Relaxed structures from a DFT study of these cases:
- bis(ethylcyclopentadienyl)ruthenium adsorbed on a full inhibitor layer of butylphosphonic acid (bound by BuPO3H2 + OH* → PC4H10O3* + H2O; 3.8 per nm²) on a disordered RuO2 layer on Ru(0001), with 3.8 OH per nm² (a model of ruthenium's native oxide)
- the reaction Ru(EtCp)2 → C14H17Ru* + H* (by C-H scission; Ru(EtCp)2 = bis(ethylcyclopentadienyl)ruthenium) at a full inhibitor layer of butylphosphonic acid (bound by BuPO3H2 + OH* → PC4H10O3* + H2O; 3.8 per nm²) on a disordered RuO2 layer on Ru(0001), with 3.8 OH per nm² (a model of ruthenium's native oxide)
- the reaction [C4H10O3P]H* + Ru(EtCp)2 → [C4H10O3P]Ru(EtCp)* + EtCpH (Ru(EtCp)2 = bis(ethylcyclopentadienyl)ruthenium) at a full inhibitor layer of butylphosphonic acid (bound by BuPO3H2 + OH* → PC4H10O3* + H2O; 3.8 per nm²) on a disordered RuO2 layer on Ru(0001), with 3.8 OH per nm² (a model of ruthenium's native oxide)
- bis(ethylcyclopentadienyl)ruthenium adsorbed on a full inhibitor layer of butylphosphonic acid (bound by BuPO3H2 + OH* → PC4H10O3* + H2O; 3.8 per nm²), less one molecule per cell, on a disordered RuO2 layer on Ru(0001), with 3.8 OH per nm² (a model of ruthenium's native oxide)
- the reaction Ru(EtCp)2 → C14H17Ru* + H* (by C-H scission; Ru(EtCp)2 = bis(ethylcyclopentadienyl)ruthenium) at a full inhibitor layer of butylphosphonic acid (bound by BuPO3H2 + OH* → PC4H10O3* + H2O; 3.8 per nm²), less one molecule per cell, on a disordered RuO2 layer on Ru(0001), with 3.8 OH per nm² (a model of ruthenium's native oxide)
- the reaction [C4H9O3P]H* + Ru(EtCp)2 → [C4H9O3P]Ru(EtCp)* + EtCpH (Ru(EtCp)2 = bis(ethylcyclopentadienyl)ruthenium) at a full inhibitor layer of butylphosphonic acid (bound by BuPO3H2 + OH* → PC4H10O3* + H2O; 3.8 per nm²), less one molecule per cell, on a disordered RuO2 layer on Ru(0001), with 3.8 OH per nm² (a model of ruthenium's native oxide)
- the reaction O-H* + Ru(EtCp)2 → O-Ru(EtCp)* + EtCpH (Ru(EtCp)2 = bis(ethylcyclopentadienyl)ruthenium) at a full inhibitor layer of butylphosphonic acid (bound by BuPO3H2 + OH* → PC4H10O3* + H2O; 3.8 per nm²), less one molecule per cell, on a disordered RuO2 layer on Ru(0001), with 3.8 OH per nm² (a model of ruthenium's native oxide)

They can include metastable forms and reference structures, such as a clean host or a free molecule. Learned potentials proposed many of the starting structures, and made any amorphous part.

A slab (C38H78O47P6Ru92, net moment 2.2 μB), relaxed in r2SCAN+rVV10 with the first 25 atoms held:
261
Lattice="13.485 0 0 -6.7425 11.6784 0 0 0 32.5" pbc="T T F"
Ru 1.348 0.779 6
Ru 4.045 0.779 6
Ru 6.742 0.779 6
Ru 9.439 0.779 6
Ru 12.136 0.779 6
Ru 0 3.114 6
Ru 2.697 3.114 6
Ru 5.394 3.114 6
Ru 8.091 3.114 6
Ru 10.788 3.114 6
Ru -1.349 5.45 6
Ru 1.348 5.45 6
Ru 4.045 5.45 6
Ru 6.742 5.45 6
Ru 9.439 5.45 6
Ru -2.697 7.786 6
Ru 0 7.786 6
Ru 2.697 7.786 6
Ru 5.394 7.786 6
Ru 8.091 7.786 6
Ru -4.046 10.121 6
Ru -1.349 10.121 6
Ru 1.348 10.121 6
Ru 4.045 10.121 6
Ru 6.742 10.121 6
Ru 5.386 1.557 8.024
Ru -1.345 3.917 8.033
Ru 1.345 3.891 8.035
Ru 6.741 3.886 8.038
Ru 9.423 3.882 8.006
Ru -2.676 6.233 8.036
Ru -0.025 6.24 8.046
Ru 8.075 6.247 8.043
Ru -4.04 8.541 8.021
Ru 1.35 8.577 8.046
Ru 6.741 8.554 8.015
Ru -5.374 10.921 8.023
Ru -2.696 10.9 8.047
Ru 5.377 10.922 8.038
Ru 0.018 1.544 8.062
Ru 2.688 1.563 8.096
Ru 8.089 1.568 8.076
Ru 10.795 1.554 8.05
Ru 4.039 3.892 8.062
Ru 2.722 6.227 8.055
Ru 5.391 6.219 8.066
Ru -1.348 8.577 8.068
Ru 4.066 8.589 8.066
Ru -0.007 10.867 8.064
Ru 2.694 10.876 8.097
Ru 10.727 3.098 10.038
Ru 9.416 5.447 10.028
Ru 1.333 5.507 10.044
Ru 6.785 10.267 10.016
Ru 6.723 0.729 10.112
Ru 5.408 3.084 10.089
Ru -0.055 3.189 10.056
Ru 6.763 5.421 10.115
Ru -2.699 7.784 10.116
Ru -0.002 7.787 10.119
Ru 2.754 7.765 10.107
Ru 8.172 7.805 10.119
Ru -4.049 10.12 10.06
Ru 1.339 0.809 10.242
Ru 4.073 0.86 10.17
Ru 9.471 0.855 10.159
Ru 12.183 0.852 10.167
Ru 2.598 3.146 10.194
Ru 8.05 3.052 10.201
Ru 4.09 5.438 10.168
Ru -1.323 5.462 10.24
Ru 5.406 7.702 10.151
Ru 1.252 10.004 10.197
Ru -1.362 10.091 10.212
Ru 4.227 10.071 10.244
O 2.644 10.75 11.379
O 9.449 2.544 11.549
O -0.758 4.124 11.764
O 9.407 5.18 11.937
O 6.948 0.315 12.036
O 1.206 5.863 12.039
O 4.14 1.251 12.099
O 12.101 1.268 12.127
O 2.153 3.36 12.137
O 6.76 5.246 12.123
O 5.541 7.524 12.098
O 2.98 7.783 12.067
O 8.473 7.776 12.131
O 5.076 10.041 12.125
O -2.34 10.12 12.06
O 1.316 1.02 12.248
Ru 6.795 8.978 12.189
Ru 6.508 11.424 12.295
Ru -3.9 11.472 12.257
Ru 6.878 2.148 12.423
Ru 4.061 3.25 12.373
O 4.114 5.269 12.423
Ru -0.233 7.345 12.637
Ru -2.917 8.156 12.666
Ru -2.278 5.37 12.78
Ru 1.906 9.291 12.777
O -5.44 10.307 12.781
Ru -0.499 10.329 12.863
Ru 0.681 4.288 13.143
Ru 8.156 6.018 13.206
O 5.668 3.093 13.323
Ru 2.648 6.35 13.305
Ru 8.857 2.684 13.525
Ru 5.684 6.199 13.47
O 10.013 1.191 13.616
O 10.806 3.659 13.587
O -1.276 8.606 13.62
O -0.604 5.7 13.763
O -3.421 6.61 13.771
O 1.288 7.705 13.821
Ru 11.735 1.99 13.948
O -0.133 2.897 14.041
O 0.983 10.333 13.973
O 8.272 4.379 14.096
O 3.493 9.518 14.158
O 5.679 0.091 14.266
O -3.522 11.281 14.296
O 7.13 7.12 14.387
O 12.564 0.113 14.456
O 2.101 4.726 14.637
O 4.082 7.064 14.576
H 2.051 0.146 14.972
P 4.383 0.37 15.018
O 4.072 1.857 15.113
O 5.672 4.921 15.052
H 3.081 11.303 15.118
P 3.845 8.503 15.261
H -2.956 9.019 15.418
O 1.322 0.587 15.545
O 8.486 2.191 15.47
O 7.141 9.942 15.541
P 6.774 11.429 15.632
H 6.252 9.329 15.702
O 11.028 2.207 15.878
H 2.96 2.546 15.899
H -0.999 7.52 15.979
O 5.088 8.824 16.036
O 2.981 11.652 16.027
H 5.126 2.703 16.051
H 1.758 9.215 16.055
P 9.675 1.541 16.2
H -0.312 3.669 16.187
P 1.896 4.506 16.193
H -0.3 5.422 16.162
H -2.545 6.711 16.217
H 1.935 7.481 16.301
H -0.745 9.94 16.256
H 8.25 4.492 16.352
C 2.445 8.436 16.399
C -2.608 8.874 16.446
O 2.342 3.054 16.523
P 5.935 4.684 16.519
C 0.161 4.548 16.627
C -1.916 7.527 16.575
H 7.923 7.021 16.666
C -2.256 11.409 16.697
O 5.639 3.162 16.78
C -1.67 10.007 16.843
O 2.639 5.538 16.977
C 7.604 4.923 17.12
H -3.509 8.907 17.067
H -3.257 11.478 17.139
C 12.812 0.139 17.222
H 5.11 0.462 17.223
H 12.536 1.195 17.218
H 4.045 5.539 17.24
H 5.152 11.228 17.303
O 5.061 5.547 17.462
C 8.06 6.333 17.506
H -1.64 7.327 17.617
H 9.142 6.27 17.673
H 7.218 1.439 17.833
H -2.167 4.895 17.949
C 2.831 8.681 17.854
H 3.324 9.655 17.936
H -1.379 9.866 17.89
C 9.356 1.668 17.953
H 7.669 4.263 17.995
H 1.354 11.601 17.965
H -1.72 3.221 18.149
C -0.051 4.559 18.145
H 1.202 0.451 18.226
H 9.327 2.729 18.214
H 3.564 7.938 18.182
C 8.059 0.951 18.337
H 7.374 10.464 18.281
H 0.846 9.323 18.357
C -6.432 11.507 18.354
H 10.216 1.23 18.472
C -1.496 4.23 18.505
H 0.221 5.543 18.542
H 6.438 7.332 18.52
H 3.561 2.659 18.625
H 0.617 3.836 18.631
H 1.169 7.651 18.743
H -4.953 8.759 18.748
C 7.412 6.903 18.77
C 1.611 8.653 18.766
H 2.562 5.896 19.114
C 8.297 7.946 19.439
H 4.416 11.043 19.412
H 5.919 3.557 19.512
H 7.215 6.088 19.477
C 3.923 2.579 19.64
C 13.196 0.072 19.737
H 5.696 0.509 19.729
C 7.818 0.933 19.84
H -0.59 1.125 19.823
H -4.238 7.509 19.758
H 5.536 9.792 19.924
H -0.028 10.753 19.863
C -1.778 4.335 19.997
C 5.18 3.058 20.118
C 5.272 10.845 20.06
C 6.593 0.104 20.2
H 7.7 1.96 20.199
H 10.672 4.071 20.231
C 2.742 5.87 20.178
C 1.946 9.053 20.196
H 2.257 10.099 20.241
H 8.705 0.535 20.347
H 4.842 6.619 20.338
H 7.817 8.385 20.317
H -1.606 5.352 20.36
H -6.246 11.592 20.483
H -1.13 3.663 20.568
H 2.764 8.451 20.59
H 2.24 1.571 20.719
C 3.224 2.013 20.751
C 3.956 6.245 20.83
H 1.091 8.929 20.865
H 7.73 4.106 21.01
H 0.829 5.057 20.995
Ru 3.608 4.137 21.133
H 4.935 10.978 21.09
C 1.831 5.414 21.177
H 6.417 0.084 21.278
C 5.273 2.795 21.525
C 4.056 2.14 21.906
H 6.671 5.169 21.931
C 7.282 4.267 21.993
C 3.791 6.01 22.231
C 6.438 3.073 22.423
H 7.073 2.179 22.466
C 2.476 5.489 22.453
H 8.095 4.444 22.698
H 3.815 1.802 22.904
H 4.526 6.195 23.001
H -0.005 4.295 23.104
H 1.298 3.121 23.286
H 6.064 3.229 23.439
C 0.852 4.018 23.72
C 1.878 5.144 23.78
H 1.405 6.043 24.195
H 2.685 4.879 24.469
H 0.48 3.776 24.716

A slab (C38H78O47P6Ru92, net moment 4.7 μB), relaxed in r2SCAN+rVV10 with the first 25 atoms held:
261
Lattice="13.485 0 0 -6.7425 11.6784 0 0 0 32.5" pbc="T T F"
Ru 1.348 0.779 6
Ru 4.045 0.779 6
Ru 6.742 0.779 6
Ru 9.439 0.779 6
Ru 12.136 0.779 6
Ru 0 3.114 6
Ru 2.697 3.114 6
Ru 5.394 3.114 6
Ru 8.091 3.114 6
Ru 10.788 3.114 6
Ru -1.349 5.45 6
Ru 1.348 5.45 6
Ru 4.045 5.45 6
Ru 6.742 5.45 6
Ru 9.439 5.45 6
Ru -2.697 7.786 6
Ru 0 7.786 6
Ru 2.697 7.786 6
Ru 5.394 7.786 6
Ru 8.091 7.786 6
Ru -4.046 10.121 6
Ru -1.349 10.121 6
Ru 1.348 10.121 6
Ru 4.045 10.121 6
Ru 6.742 10.121 6
Ru 5.387 1.554 8.026
Ru -1.347 3.913 8.038
Ru 1.345 3.891 8.031
Ru 6.74 3.89 8.034
Ru 9.428 3.885 8.003
Ru -2.676 6.234 8.032
Ru -0.026 6.242 8.037
Ru -4.039 8.54 8.019
Ru 1.353 8.581 8.047
Ru 6.741 8.554 8.012
Ru -5.375 10.918 8.026
Ru -2.695 10.895 8.048
Ru 5.38 10.921 8.043
Ru 0.015 1.542 8.063
Ru 2.684 1.56 8.095
Ru 8.095 1.554 8.069
Ru 10.795 1.55 8.057
Ru 4.033 3.897 8.054
Ru 2.725 6.235 8.053
Ru 5.399 6.215 8.068
Ru 8.073 6.244 8.051
Ru -1.346 8.582 8.072
Ru 4.068 8.588 8.067
Ru -0.01 10.872 8.079
Ru 2.697 10.877 8.091
Ru 10.714 3.092 10.048
Ru 1.329 5.511 10.029
Ru 9.428 5.45 10.03
Ru 6.787 10.259 10.024
Ru 6.726 0.74 10.112
Ru 5.387 3.102 10.07
Ru -0.05 3.189 10.059
Ru 6.76 5.383 10.126
Ru -2.693 7.791 10.115
Ru 0.003 7.787 10.115
Ru 2.766 7.767 10.113
Ru 8.179 7.812 10.118
Ru -4.05 10.111 10.066
Ru 1.329 0.811 10.232
Ru 4.076 0.862 10.15
Ru 9.462 0.857 10.164
Ru 12.185 0.854 10.178
Ru 8.056 3.052 10.152
Ru 2.607 3.151 10.182
Ru 4.096 5.442 10.16
Ru -1.322 5.451 10.222
Ru 5.419 7.697 10.151
Ru 1.249 10.015 10.21
Ru -1.356 10.104 10.248
Ru 4.231 10.06 10.249
O 2.652 10.769 11.373
O 9.413 2.523 11.566
O -0.693 4.154 11.773
O 9.449 5.175 11.936
O 1.19 5.912 12.01
O 6.924 0.599 12.072
O 4.106 1.238 12.065
O 12.097 1.272 12.137
O 2.185 3.382 12.128
O 5.618 7.432 12.077
O 2.99 7.751 12.069
O 8.501 7.792 12.107
O 5.066 9.997 12.139
O -2.326 10.203 12.063
O 1.282 1.021 12.235
O 6.823 4.979 12.217
Ru 6.805 8.951 12.201
Ru 6.48 11.406 12.305
Ru -3.922 11.488 12.251
Ru 4.086 3.224 12.377
O 4.143 5.234 12.442
Ru 6.985 2.488 12.482
Ru -0.213 7.407 12.631
Ru -2.888 8.225 12.645
Ru -2.229 5.399 12.763
Ru 1.915 9.294 12.762
O -5.453 10.311 12.768
Ru -0.459 10.501 12.838
Ru 0.743 4.362 13.152
Ru 8.197 5.994 13.19
Ru 2.629 6.322 13.29
O 5.516 2.872 13.456
Ru 5.745 6.09 13.457
Ru 8.904 2.734 13.601
O 10.875 3.673 13.577
O -1.236 8.711 13.565
O 10.07 1.245 13.711
O -3.382 6.661 13.713
O -0.575 5.766 13.761
O 1.29 7.736 13.818
O 1.033 10.425 13.915
Ru 11.809 2.025 13.962
O -0.053 2.948 14.039
O 8.438 4.45 14.21
O 3.486 9.447 14.19
O 7.141 7.111 14.332
O -3.536 11.352 14.299
O 5.682 0.065 14.356
O 12.595 0.133 14.457
O 4.114 6.986 14.509
O 2.144 4.738 14.66
H 2.044 0.075 15.039
O 5.771 4.803 15.022
P 4.39 0.29 15.13
P 3.837 8.393 15.25
H 3.06 11.403 15.19
H -3.335 8.84 15.323
O 7.047 9.81 15.374
O 4.158 1.755 15.459
O 8.648 2.326 15.595
H 6.158 9.192 15.639
P 6.743 11.29 15.627
O 1.313 0.409 15.684
H -1.625 7.054 15.818
O 11.206 2.224 15.917
H 2.914 2.436 15.955
H -0.498 4.344 15.984
H -1.018 9.502 16.042
O 9.784 0.049 16.111
O 5.061 8.703 16.064
H 1.722 9.003 16.062
P 1.912 4.437 16.196
H 7.991 5.979 16.162
H -3.23 6.487 16.249
H 1.947 7.269 16.214
P 9.827 1.622 16.279
H 5.283 2.709 16.303
C -2.977 8.656 16.345
O 2.117 2.915 16.38
C 2.431 8.229 16.372
P 6.071 4.753 16.511
C -2.47 7.231 16.489
C 0.221 4.711 16.718
C -1.878 9.645 16.708
C -2.299 11.11 16.708
H 8.394 4.402 16.802
H 0.091 5.795 16.794
O 5.818 3.261 16.944
C 7.734 5.26 16.945
O 2.791 5.302 17.037
H -3.85 8.823 16.989
H 4.164 5.522 17.207
H 5.053 11.001 17.238
H -3.275 11.249 17.186
C 6.013 11.519 17.239
H 5.153 0.034 17.285
H 12.571 0.91 17.364
O 5.181 5.683 17.366
H -2.128 7.057 17.513
H 0.757 11.53 17.47
H -1.524 9.397 17.716
C 2.796 8.407 17.842
H -0.09 2.955 17.915
C 9.649 1.821 18.043
H 3.229 9.402 17.978
C -0.011 4.034 18.078
H -2.11 4.503 18.092
H 3.574 7.697 18.133
H 7.524 2.162 18.204
H 9.921 2.86 18.246
H 7.147 9.926 18.157
C 7.913 5.933 18.307
H 8.912 6.383 18.316
H 0.758 8.862 18.328
C 6.947 10.988 18.333
H -5.579 11.511 18.267
H 3.104 2.507 18.445
H 7.199 6.756 18.398
C 7.835 0.044 18.495
H 10.426 1.197 18.499
C 8.277 1.498 18.637
H 1.955 11.067 18.648
H 0.857 4.181 18.733
H 1.22 7.214 18.682
C 1.571 8.252 18.736
C -1.261 4.541 18.786
H -1.128 5.6 19.037
H 2.833 5.765 19.198
H 5.853 0.309 19.346
H 8.495 4.18 19.408
H -0.305 10.331 19.422
H 4.278 10.693 19.389
C 3.293 2.227 19.471
H 6.788 4.559 19.534
C 7.787 5.01 19.511
C -0.001 11.375 19.494
H 8.337 1.74 19.705
H 5.494 2.518 19.666
C 6.372 11.167 19.737
H 11.738 2.694 19.811
H 5.272 9.295 19.769
H 12.902 0.552 19.907
C -1.567 3.745 20.048
C 5.115 10.352 20.001
C 4.562 2.231 20.128
H 1.249 1.751 20.245
C 1.843 8.642 20.183
C 2.949 5.628 20.262
H 2.072 9.706 20.266
C 2.309 1.831 20.427
H 5.159 5.796 20.545
H 7.147 10.893 20.461
H 0.346 11.545 20.518
H 11.035 4.125 20.567
H 2.695 8.092 20.585
H -0.726 3.774 20.746
C 8.063 5.748 20.815
H 9.069 6.178 20.808
H 0.983 8.436 20.825
H 0.85 5.307 20.958
C 4.184 5.631 20.979
H 7.361 6.575 20.957
H 4.803 10.426 21.045
Ru 3.272 3.668 21.098
C 1.901 5.36 21.195
H 7.109 2.46 21.43
C 4.376 1.823 21.492
C 2.976 1.576 21.666
H 7.986 5.089 21.68
C 3.896 5.347 22.35
H 5.793 0.571 22.443
C 6.62 2.557 22.401
C 5.438 1.606 22.523
H 6.285 3.591 22.495
C 2.48 5.177 22.492
H 2.51 1.257 22.587
H -0.273 4.725 23.021
H 0.623 3.207 23.103
H 7.367 2.359 23.172
H 4.615 5.276 23.153
H 4.986 1.697 23.515
C 0.449 4.157 23.612
C 1.756 4.922 23.777
H 1.552 5.887 24.26
H 2.424 4.38 24.452
H -0.008 3.953 24.581

A slab (C24H60O47P6Ru91, net moment 4.3 μB), relaxed in r2SCAN+rVV10 with the first 25 atoms held:
228
Lattice="13.485 0 0 -6.7425 11.6784 0 0 0 30" pbc="T T F"
Ru 1.348 0.779 6
Ru 4.045 0.779 6
Ru 6.742 0.779 6
Ru 9.439 0.779 6
Ru 12.136 0.779 6
Ru 0 3.114 6
Ru 2.697 3.114 6
Ru 5.394 3.114 6
Ru 8.091 3.114 6
Ru 10.788 3.114 6
Ru -1.349 5.45 6
Ru 1.348 5.45 6
Ru 4.045 5.45 6
Ru 6.742 5.45 6
Ru 9.439 5.45 6
Ru -2.697 7.786 6
Ru 0 7.786 6
Ru 2.697 7.786 6
Ru 5.394 7.786 6
Ru 8.091 7.786 6
Ru -4.046 10.121 6
Ru -1.349 10.121 6
Ru 1.348 10.121 6
Ru 4.045 10.121 6
Ru 6.742 10.121 6
Ru 5.389 1.555 8.025
Ru -1.347 3.914 8.04
Ru 1.345 3.89 8.031
Ru 6.74 3.891 8.033
Ru 9.428 3.886 8.005
Ru -2.675 6.232 8.034
Ru -0.026 6.242 8.037
Ru -4.039 8.54 8.018
Ru 1.355 8.582 8.046
Ru 6.741 8.554 8.012
Ru -5.373 10.919 8.027
Ru -2.695 10.893 8.048
Ru 5.38 10.92 8.043
Ru 0.013 1.544 8.06
Ru 2.685 1.563 8.091
Ru 8.095 1.553 8.069
Ru 10.794 1.551 8.059
Ru 4.033 3.898 8.054
Ru 2.726 6.236 8.053
Ru 5.401 6.214 8.069
Ru 8.074 6.243 8.053
Ru -1.345 8.582 8.072
Ru 4.067 8.586 8.067
Ru -0.011 10.873 8.079
Ru 2.698 10.879 8.09
Ru 1.332 5.508 10.028
Ru 9.43 5.451 10.036
Ru 6.789 10.262 10.025
Ru 6.726 0.743 10.115
Ru 4.077 0.862 10.14
Ru 5.386 3.102 10.069
Ru 8.058 3.053 10.147
Ru 10.712 3.092 10.054
Ru -0.048 3.187 10.061
Ru 6.762 5.378 10.13
Ru 5.42 7.694 10.149
Ru -2.692 7.79 10.114
Ru 0.01 7.787 10.116
Ru 2.766 7.765 10.118
Ru 8.181 7.811 10.119
Ru -4.051 10.109 10.068
Ru 1.327 0.817 10.214
Ru 9.46 0.859 10.167
Ru 12.185 0.851 10.178
Ru 2.613 3.151 10.181
Ru 4.099 5.441 10.159
Ru -1.319 5.454 10.232
Ru 1.248 10.018 10.207
Ru 4.232 10.056 10.247
Ru -1.356 10.105 10.251
O 2.654 10.77 11.367
O 9.398 2.524 11.574
O -0.693 4.15 11.773
O 9.454 5.186 11.946
O 1.208 5.884 12.014
O 6.911 0.631 12.079
O 4.1 1.232 12.052
O 12.076 1.253 12.137
O 2.2 3.367 12.13
O 5.623 7.423 12.072
O 3 7.723 12.071
O 8.503 7.789 12.108
O 5.064 9.982 12.131
O -2.336 10.209 12.065
O 1.264 1.015 12.217
O 6.834 4.954 12.237
Ru 6.806 8.946 12.197
Ru -3.931 11.495 12.243
Ru 6.47 11.395 12.307
Ru 4.102 3.211 12.383
Ru 6.986 2.525 12.49
O 4.155 5.218 12.452
Ru -0.197 7.382 12.612
Ru -2.885 8.223 12.634
Ru 1.915 9.274 12.741
Ru -2.224 5.398 12.776
O -5.457 10.307 12.769
Ru -0.455 10.51 12.822
Ru 0.753 4.342 13.155
Ru 8.203 5.997 13.204
Ru 2.636 6.299 13.302
O 5.499 2.837 13.485
Ru 5.751 6.083 13.463
O -1.217 8.702 13.514
Ru 8.899 2.755 13.627
O 10.871 3.668 13.576
O 10.056 1.253 13.719
O -3.368 6.674 13.731
O -0.562 5.752 13.761
O 1.294 7.722 13.806
O 1.044 10.426 13.885
Ru 11.798 2.01 13.96
O -0.056 2.92 14.019
O 3.49 9.444 14.138
O 8.458 4.474 14.242
O 7.135 7.125 14.327
O -3.577 11.455 14.284
O 5.664 0.011 14.373
O 12.577 0.118 14.463
O 4.116 6.989 14.507
O 2.149 4.7 14.672
H 2.014 0.195 15.029
O 5.8 4.784 14.994
P 4.383 0.246 15.164
P 3.844 8.417 15.226
H 3.034 11.443 15.192
O 7.101 9.85 15.412
O 4.234 1.686 15.609
O 8.664 2.361 15.618
H -3.248 9.151 15.621
H 6.229 9.233 15.627
P 6.741 11.326 15.644
O 1.279 0.493 15.687
H -0.439 4.215 15.839
H -1.5 9.129 15.774
O 11.216 2.226 15.919
O 5.07 8.744 16.021
H 1.728 9.07 15.976
O 9.767 0.072 16.119
H 2.994 2.458 16.089
P 1.903 4.44 16.227
H 1.927 7.338 16.187
P 9.836 1.643 16.302
H 7.917 6.123 16.32
C 2.419 8.297 16.328
C -2.421 9.381 16.306
H 5.297 2.696 16.368
O 2.195 2.944 16.482
P 6.031 4.783 16.504
H -3.411 6.76 16.544
H -1.668 6.827 16.453
C 0.171 4.633 16.637
C -2.43 10.87 16.621
H -0.014 5.71 16.656
H 8.353 4.495 16.813
O 5.813 3.305 16.974
C 7.66 5.315 17.011
O 2.71 5.394 17.042
C -2.516 7.019 17.113
H 4.073 5.576 17.154
H 5.035 11.038 17.238
H -3.335 11.158 17.167
H -1.575 11.152 17.248
C 5.999 11.547 17.248
O 5.103 5.74 17.272
H 12.569 0.94 17.372
C -2.536 8.483 17.531
C 2.73 8.505 17.804
H 3.246 9.46 17.942
H 0.113 2.946 17.977
H -1.323 3.951 17.997
C -0.228 3.987 17.971
H -2.444 6.342 17.969
H 8.21 0.173 18.132
C 9.63 1.794 18.069
H -3.457 8.713 18.078
H 7.477 1.769 18.156
H 3.408 7.725 18.16
H -1.704 8.693 18.214
H 7.064 9.933 18.211
H 9.698 2.857 18.321
H 0.79 9.305 18.265
H -5.584 11.483 18.258
H 0.906 7.56 18.408
C 6.919 11.009 18.351
C 8.311 1.18 18.55
H 10.49 1.299 18.532
C 7.731 5.82 18.456
H 8.753 6.17 18.634
H 7.076 6.689 18.561
C 1.441 8.493 18.616
C 0.279 4.702 19.216
H 1.369 4.79 19.179
H -0.11 5.727 19.22
H 7.976 3.883 19.346
H 6.329 4.467 19.375
H 4.249 10.88 19.394
C 7.369 4.779 19.507
C 6.362 11.276 19.748
H 12.96 0.677 19.877
H 5.172 9.465 19.877
C 5.061 10.54 20.04
C 8.221 1.094 20.069
C 1.68 8.626 20.113
H -0.035 11.222 20.094
H 6.06 1.184 20.174
H 2.188 9.564 20.349
H 9.032 0.46 20.444
C 6.875 0.54 20.514
H 8.379 2.085 20.508
H 0.281 2.981 20.531
H -1.235 3.884 20.539
C -0.147 3.986 20.489
H 2.307 7.809 20.479
H 7.118 10.98 20.482
H 0.743 8.605 20.674
C 7.576 5.296 20.923
H 8.617 5.583 21.09
H 6.957 6.176 21.11
H 4.742 10.694 21.073
H 0.179 4.522 21.382
H 6.811 0.458 21.6
H 7.314 4.542 21.668
